At the r²SCAN+rVV10 level, C16H15FO4 (P-1) shows a F 2p PDOS per atom integrated over occupied states of 5.3 and a centre of gravity of the occupied F 2p states with respect to the top of the valence band of -5.75 eV.
At the r2SCAN level, Ni3Co2As2 (Ibam) shows an As 4p PDOS per atom integrated over occupied states of 3.8 and an arsenic 4p band centre (filled states only, Fermi level at zero) of -5.62 eV.
According to r2SCAN, AlRh5Ta2 (Pbam) has a Ta 5d PDOS per atom integrated over occupied states of 3.7, a tantalum 5d band centre (filled states only, Fermi level at zero) of -3.97 eV, a Rh 4d PDOS per atom integrated over occupied states of 8.3, a rhodium 4d band centre (filled states only, Fermi level at zero) of -3.43 eV, an Al 3p PDOS per atom integrated over occupied states of 2.3 and an aluminum 3p band centre (filled states only, Fermi level at zero) of -4.09 eV.
At the r²SCAN+rVV10 level, PbRb4Ge3Br12 (Im-3m) shows a Rb 4p PDOS per atom integrated over occupied states of 6.0, a centre of gravity of the occupied Rb 4p states with respect to the top of the valence band of -11.78 eV, a Pb 6s PDOS per atom integrated over occupied states of 1.9, a centre of gravity of the occupied Pb 6s states with respect to the top of the valence band of -8.01 eV, a Pb 6p PDOS per atom integrated over occupied states of 1.5 and a Ge 4s PDOS per atom integrated over occupied states of 1.9.
According to r²SCAN+rVV10, Tl2AuTaS4 (Fddd) has a S 3p PDOS per atom integrated over occupied states of 4.5 and a centre of gravity of the occupied S 3p states with respect to the top of the valence band of -2.55 eV.
According to r2SCAN, GaCu5 (R32) has a Cu 3d PDOS per atom integrated over occupied states of 9.8, a copper 3d band centre (filled states only, Fermi level at zero) of -3.26 eV, a Ga 4s PDOS per atom integrated over occupied states of 1.3, a gallium 4s band centre (filled states only, Fermi level at zero) of -7.43 eV, a Ga 4p PDOS per atom integrated over occupied states of 3.0 and a gallium 4p band centre (filled states only, Fermi level at zero) of -4.12 eV.
At the r2SCAN level, Hf2Se3 (Cc) shows a Hf 5d PDOS per atom integrated over occupied states of 3.0, a Se 4p PDOS per atom integrated over occupied states of 4.5 and a selenium 4p band centre (filled states only, Fermi level at zero) of -4.43 eV.
At the r2SCAN level, RhCaAs (I4_1md) shows a Rh 4d PDOS per atom integrated over occupied states of 8.6, a rhodium 4d band centre (filled states only, Fermi level at zero) of -2.45 eV, an As 4s PDOS per atom integrated over occupied states of 1.7, an arsenic 4s band centre (filled states only, Fermi level at zero) of -11.54 eV, an As 4p PDOS per atom integrated over occupied states of 4.0 and an arsenic 4p band centre (filled states only, Fermi level at zero) of -3.60 eV.
At the r2SCAN level, K3AcP2O8 (P2_1/m) shows a P 3p PDOS per atom integrated over occupied states of 1.1, a centre of gravity of the occupied P 3p states with respect to the top of the valence band of -4.68 eV, an O 2p PDOS per atom integrated over occupied states of 5.0 and a centre of gravity of the occupied O 2p states with respect to the top of the valence band of -2.35 eV.
At the r2SCAN level, Zn3CuLa3 (Imm2) shows a La 5d PDOS per atom integrated over occupied states of 2.6, a lanthanum 5d band centre (filled states only, Fermi level at zero) of -1.59 eV, a La 4f PDOS per atom integrated over occupied states of 0.2, a lanthanum 4f band centre (filled states only, Fermi level at zero) of -1.12 eV, a Cu 3d PDOS per atom integrated over occupied states of 9.7 and a copper 3d band centre (filled states only, Fermi level at zero) of -3.17 eV.
According to r2SCAN, Ga8MnZr2 (P4/mmm) has a Zr 4d PDOS per atom integrated over occupied states of 3.3, a zirconium 4d band centre (filled states only, Fermi level at zero) of -2.88 eV, a Mn 3d PDOS per atom integrated over occupied states of 6.0, a manganese 3d band centre (filled states only, Fermi level at zero) of -2.27 eV, a Ga 4s PDOS per atom integrated over occupied states of 1.1 and a gallium 4s band centre (filled states only, Fermi level at zero) of -6.86 eV.
At the r2SCAN level, IrThK2O6 (Fm-3m) shows an Ir 5d PDOS per atom integrated over occupied states of 5.9, a centre of gravity of the occupied Ir 5d states with respect to the top of the valence band of -5.10 eV, an O 2p PDOS per atom integrated over occupied states of 4.8 and a centre of gravity of the occupied O 2p states with respect to the top of the valence band of -2.69 eV.
According to r2SCAN, MnFeAlB2 (Amm2) has a B 2p PDOS per atom integrated over occupied states of 2.7 and a boron 2p band centre (filled states only, Fermi level at zero) of -5.83 eV.
According to r2SCAN, Cu12Y (I4/mmm) has an Y 4d PDOS per atom integrated over occupied states of 2.3, an yttrium 4d band centre (filled states only, Fermi level at zero) of -2.99 eV, a Cu 3d PDOS per atom integrated over occupied states of 9.8 and a copper 3d band centre (filled states only, Fermi level at zero) of -3.11 eV.
According to r2SCAN, In3Rh4Sc (I4/mmm) has an In 5p PDOS per atom integrated over occupied states of 2.1 and an indium 5p band centre (filled states only, Fermi level at zero) of -3.98 eV.
At the r2SCAN level, Sn2Pt3 (Cmcm) shows a Pt 5d PDOS per atom integrated over occupied states of 9.1, a platinum 5d band centre (filled states only, Fermi level at zero) of -3.51 eV, a Sn 5s PDOS per atom integrated over occupied states of 1.4, a tin 5s band centre (filled states only, Fermi level at zero) of -8.09 eV, a Sn 5p PDOS per atom integrated over occupied states of 2.5 and a tin 5p band centre (filled states only, Fermi level at zero) of -4.22 eV.
According to r2SCAN, Li4RaP2 (R-3m) has a P 3p PDOS per atom integrated over occupied states of 4.9 and a centre of gravity of the occupied P 3p states with respect to the top of the valence band of -1.26 eV.
According to r²SCAN+rVV10, C7H8ClNO6 (P-1) has a C 2p PDOS per atom integrated over occupied states of 2.7, a centre of gravity of the occupied C 2p states with respect to the top of the valence band of -4.17 eV, a H 1s PDOS per atom integrated over occupied states of 0.6, a centre of gravity of the occupied H 1s states with respect to the top of the valence band of -6.06 eV, an O 2p PDOS per atom integrated over occupied states of 4.7 and a centre of gravity of the occupied O 2p states with respect to the top of the valence band of -3.19 eV.
At the r²SCAN+rVV10 level, Cs4N2Br3 (C2/c) shows a Cs 5p PDOS per atom integrated over occupied states of 6.0, a centre of gravity of the occupied Cs 5p states with respect to the top of the valence band of -10.30 eV, a N 2p PDOS per atom integrated over occupied states of 3.5, a centre of gravity of the occupied N 2p states with respect to the top of the valence band of -7.07 eV, a Br 4p PDOS per atom integrated over occupied states of 5.8 and a centre of gravity of the occupied Br 4p states with respect to the top of the valence band of -4.21 eV.
According to r²SCAN+rVV10, IrBa6O2 (C2/c) has a Ba 5p PDOS per atom integrated over occupied states of 5.9, a barium 5p band centre (filled states only, Fermi level at zero) of -13.89 eV, an Ir 5d PDOS per atom integrated over occupied states of 8.9, an iridium 5d band centre (filled states only, Fermi level at zero) of -1.77 eV, an O 2p PDOS per atom integrated over occupied states of 5.2 and an oxygen 2p band centre (filled states only, Fermi level at zero) of -3.51 eV.
At the r²SCAN+rVV10 level, UY2Rb2Se6 (C2/m) shows a Se 4p PDOS per atom integrated over occupied states of 4.7 and a centre of gravity of the occupied Se 4p states with respect to the top of the valence band of -2.32 eV.
According to r2SCAN, Ga4IrRh2Sr (R-3m) has a Ga 4p PDOS per atom integrated over occupied states of 2.2 and a gallium 4p band centre (filled states only, Fermi level at zero) of -3.58 eV.
At the r²SCAN+rVV10 level, C16H6N4O4 (P2_1) shows a N 2p PDOS per atom integrated over occupied states of 2.6 and a centre of gravity of the occupied N 2p states with respect to the top of the valence band of -4.71 eV.
At the r²SCAN+rVV10 level, Sc3Sb2Te (P6_3/mmc) shows a Sc 3d PDOS per atom integrated over occupied states of 1.9, a scandium 3d band centre (filled states only, Fermi level at zero) of -2.65 eV, a Sb 5s PDOS per atom integrated over occupied states of 1.6, an antimony 5s band centre (filled states only, Fermi level at zero) of -9.86 eV, a Sb 5p PDOS per atom integrated over occupied states of 4.0 and an antimony 5p band centre (filled states only, Fermi level at zero) of -2.98 eV.
According to r2SCAN, Zn4Ag3MgLa2 (P-4m2) has a La 5d PDOS per atom integrated over occupied states of 2.5, a lanthanum 5d band centre (filled states only, Fermi level at zero) of -1.90 eV, a La 4f PDOS per atom integrated over occupied states of 0.2, a lanthanum 4f band centre (filled states only, Fermi level at zero) of -1.42 eV, an Ag 4d PDOS per atom integrated over occupied states of 9.8 and a silver 4d band centre (filled states only, Fermi level at zero) of -5.24 eV.
At the r²SCAN+rVV10 level, RbGdSiS4 (Pnma) shows a S 3p PDOS per atom integrated over occupied states of 4.8 and a centre of gravity of the occupied S 3p states with respect to the top of the valence band of -1.96 eV.
At the r²SCAN+U level, AgCu2RuF8 (P-1) shows a F 2p PDOS per atom integrated over occupied states of 5.6 and a centre of gravity of the occupied F 2p states with respect to the top of the valence band of -5.35 eV.
At the r2SCAN level, Ir2Ba5O10 (C222_1) shows a Ba 5p PDOS per atom integrated over occupied states of 5.9, a centre of gravity of the occupied Ba 5p states with respect to the top of the valence band of -11.84 eV, an Ir 5d PDOS per atom integrated over occupied states of 6.4, a centre of gravity of the occupied Ir 5d states with respect to the top of the valence band of -4.58 eV, an O 2p PDOS per atom integrated over occupied states of 5.1 and a centre of gravity of the occupied O 2p states with respect to the top of the valence band of -3.10 eV.
According to r2SCAN, ZnNiLa4 (F-43m) has a La 5d PDOS per atom integrated over occupied states of 2.4, a lanthanum 5d band centre (filled states only, Fermi level at zero) of -1.35 eV, a La 4f PDOS per atom integrated over occupied states of 0.1, a lanthanum 4f band centre (filled states only, Fermi level at zero) of -1.15 eV, a Ni 3d PDOS per atom integrated over occupied states of 8.8 and a nickel 3d band centre (filled states only, Fermi level at zero) of -2.18 eV.
At the r2SCAN level, In3Au5 (Cmmm) shows an Au 5d PDOS per atom integrated over occupied states of 9.7, a gold 5d band centre (filled states only, Fermi level at zero) of -4.93 eV, an In 5s PDOS per atom integrated over occupied states of 1.3, an indium 5s band centre (filled states only, Fermi level at zero) of -6.07 eV, an In 5p PDOS per atom integrated over occupied states of 2.3 and an indium 5p band centre (filled states only, Fermi level at zero) of -4.36 eV.
According to r2SCAN, double perovskite BiNdSr2O6 has an O 2p PDOS per atom integrated over occupied states of 5.1 and a centre of gravity of the occupied O 2p states with respect to the top of the valence band of -1.23 eV.
According to r²SCAN+rVV10, CsCuHfTe2S (Cmcm) has a Cs 5p PDOS per atom integrated over occupied states of 6.0, a centre of gravity of the occupied Cs 5p states with respect to the top of the valence band of -9.26 eV, a Cu 3d PDOS per atom integrated over occupied states of 9.7, a centre of gravity of the occupied Cu 3d states with respect to the top of the valence band of -2.62 eV, a Hf 5d PDOS per atom integrated over occupied states of 2.8 and a Te 5s PDOS per atom integrated over occupied states of 1.8.